DFT results

crystal & case & theory & remark & result \\
\hline
ZrCl$_{4}$ bound to hydroxylated α-Al$_{2}$O$_{3}$(0001), areal density of bridging OH 15.3/nm² & not dissociated, surface concentration 0.73E14 cm-2 & r2SCAN+rVV10 & not checked against measurements & adsorption energy E$_{ads}$ (negative = exothermic) -2.69 eV \\
SiHMe3 adsorbed on bare TiN(100) & not dissociated, surface concentration 0.86E14 cm-2 & r2SCAN+rVV10 & this method missed its lab check & adsorption energy E$_{ads}$ (negative = exothermic) -0.73 eV \\
Mo(NtBu)2(NMe2)2 adsorbed on amorphous SiO2 with 4.1 Si-CH3 per nm² & not dissociated, surface concentration 0.34E14 cm-2 & ωB97M-V//r2SCAN+rVV10 & not checked against measurements; one small patch, and a learned potential made the glass & adsorption energy E$_{ads}$ (negative = exothermic) -0.95 eV \\
thiophene adsorbed on Si(100)-(2×1), with one H on each dimer atom & not dissociated, surface concentration 0.85E14 cm-2 & ωB97M-V//r2SCAN+rVV10 & not checked against measurements & adsorption energy E$_{ads}$ (negative = exothermic) -0.38 eV \\
Hf(NMe2)4 adsorbed on hydroxylated anatase TiO2(001), with 4.7 terminal OH per nm² & not dissociated, surface concentration 0.78E14 cm-2 & RPA+rSE@PBEsol//r2SCAN+rVV10 & not checked against measurements; the real surface's reconstruction is left out; at best metastable, as a reacted form is lower in r2SCAN+rVV10 & adsorption energy E$_{ads}$ (negative = exothermic) -3.22 eV \\
H$_{2}$O/Ni(100), clean surface & not dissociated, surface concentration 1.04E14 cm-2 & r2SCAN+rVV10 & this method missed its lab check & adsorption energy E$_{ads}$ (negative = exothermic) -0.78 eV \\
CH3C(CH3)O adsorbed on Ru(0001) & - & optB88-vdW//rev-vdW-DF2 & the same calculation in rev-vdW-DF2 missed its lab check & E$_{ads}$ (negative if bound) -1.08 eV; formation energy w.r.t. CH$_{4}$(g) + H$_{2}$O(g) + H$_{2}$(g) 1.73 eV \\
CO$_{2}$ adsorbed on the O-precovered (7.3 nm⁻²), Si-terminated (112) surface of tetragonal MoSi$_{2}$ & simulation cell of 1.24 nm² in the surface plane & optB88-vdW//rev-vdW-DF2 & the same calculation in rev-vdW-DF2 missed its lab check on clean surfaces; the surface itself rearranges; the layer rearranges into a lower form than its reference; the layer has a lower arrangement that the search missed; may include a further rebuilding of the surface & E$_{ads}$ (negative if bound) -1.89 eV; change in adsorbate binding energy from the clean surface (positive = weakened, negative = strengthened) -1.06 eV \\
CH3NCH2 adsorbed on Al-terminated θ-CuAl2(001) & - & r2SCAN+rVV10//rev-vdW-DF2 & the same calculation in rev-vdW-DF2 missed its lab check & E$_{ads}$ (negative if bound) -2.67 eV; formation energy w.r.t. CH$_{4}$(g) + NH$_{3}$(g) + H$_{2}$(g) 0.82 eV \\
HI/CoSi$_{2}$(110) with mixed Co/Si termination & - & rev-vdW-DF2 & this method missed its lab check; some starts fell apart, so it may be short-lived & E$_{ads}$ (negative if bound) -0.53 eV \\
aniline adsorbed on a free monolayer of MoS2, with one top S in 16 missing & not dissociated, surface concentration 0.72E14 cm-2 & HSE06-D3//r2SCAN+rVV10 & not checked against measurements & adsorption energy E$_{ads}$ (negative = exothermic) -0.84 eV \\
1,2,4-triazole adsorbed on Si0.5Ge0.5(100)-(2×1), with one H on each dimer atom & not dissociated, surface concentration 0.82E14 cm-2 & HSE06-D3//r2SCAN+rVV10 & not checked against measurements; one random arrangement of the alloy & adsorption energy E$_{ads}$ (negative = exothermic) -0.33 eV \\
N$_{2}$O adsorbed on hydroxylated wurtzite ZnO(0001) with 5.6 bridging OH per nm² & not dissociated, surface concentration 0.92E14 cm-2 & rev-vdW-DF2//r2SCAN+rVV10 & not checked against measurements; the slab has an unscreened polarization field & adsorption energy E$_{ads}$ (negative = exothermic) -0.19 eV \\
atomic bromine on the bare NiAl(110) surface & coverage of 1.08 nm⁻² & r2SCAN+rVV10 & this method missed its lab check & adsorption energy E$_{ads}$ (negative = exothermic) -3.09 eV; adsorption energy relative to ½ Br$_{2}$ -1.92 eV \\
BuSH adsorbed on hydroxylated monoclinic ZrO2(-111), with 4.5 bridging OH per nm² & not dissociated, surface concentration 0.75E14 cm-2 & r2SCAN+rVV10 & not checked against measurements; at best metastable, as a reacted form is lower in r2SCAN+rVV10; a bond of the surface opens & adsorption energy E$_{ads}$ (negative = exothermic) -1.11 eV \\
BH3 adsorbed on Mo(110) precovered with 6.2 Br per nm² & 1.12 nm² cell & optB88-vdW//rev-vdW-DF2 & the same calculation in rev-vdW-DF2 missed its lab check on clean surfaces & E$_{ads}$ (negative if bound) -2.17 eV; change in adsorbate binding energy from the clean surface (positive = weakened, negative = strengthened) 0.64 eV \\
CO$_{2}$/NiSi(111) with mixed Ni/Si termination & - & r2SCAN+rVV10//rev-vdW-DF2 & the same calculation in rev-vdW-DF2 missed its lab check & E$_{ads}$ (negative if bound) -1.07 eV; formation energy w.r.t. H$_{2}$O(g) + CH$_{4}$(g) + H$_{2}$(g) 1.26 eV \\
SF$_{4}$ adsorbed on the clean, buckled-dimer Ge(100)-p(2×2) surface & not dissociated, surface concentration 0.78E14 cm-2 & RPBE-D3//r2SCAN+rVV10 & the same calculation in r2SCAN+rVV10 missed its lab check; at best metastable, as a reacted form is lower in r2SCAN+rVV10 & adsorption energy E$_{ads}$ (negative = exothermic) -0.40 eV \\
adsorbed CH$_{3}$NCO on Cu(111) & - & rev-vdW-DF2 & this method missed its lab check & E$_{ads}$ (negative if bound) -0.41 eV; formation energy w.r.t. CH$_{4}$(g) + NH$_{3}$(g) + H$_{2}$O(g) + H$_{2}$(g) 3.28 eV \\
HCHO/RhAl(110) with mixed Al/Rh termination & - & rev-vdW-DF2 & this method missed its lab check & E$_{ads}$ (negative if bound) -1.23 eV; formation energy w.r.t. CH$_{4}$(g) + H$_{2}$O(g) + H$_{2}$(g) 1.10 eV \\
SiF$_{4}$ on clean monoclinic HfO$_{2}$($\bar{1}$11) & not dissociated, surface concentration 0.76E14 cm-2 & HSE06-D3//r2SCAN+rVV10 & not checked against measurements; at best metastable, as a reacted form is lower in r2SCAN+rVV10 & adsorption energy E$_{ads}$ (negative = exothermic) -2.00 eV \\
AlCl3 adsorbed on the clean β-Si3N4(0001) surface & undissociated, 0.67 molecules/nm² & ωB97M-V//r2SCAN+rVV10 & not checked against measurements; counts from the monomer, though the vapour can be largely dimers; the surface is metastable, as it has a lower form; at best metastable, as a reacted form is lower in r2SCAN+rVV10 & adsorption energy E$_{ads}$ (negative = exothermic) -4.28 eV \\
Al(CH3)3 adsorbed on Rh(211) & - & r2SCAN+rVV10//rev-vdW-DF2 & the same calculation in rev-vdW-DF2 missed its lab check; some starts fell apart, so it may be short-lived; the slab's lower magnetic state isn't used & E$_{ads}$ (negative if bound) -2.84 eV; E$_{form}$ (ref. Al(s), CH$_{4}$(g), H$_{2}$(g)) -0.66 eV \\
SiMe3(NMe2) adsorbed on 4H-SiC(0001), with one OH on each top Si atom & not dissociated, surface concentration 1.02E14 cm-2 & RPBE-D3//r2SCAN+rVV10 & not checked against measurements; an idealized termination & adsorption energy E$_{ads}$ (negative = exothermic) -0.57 eV \\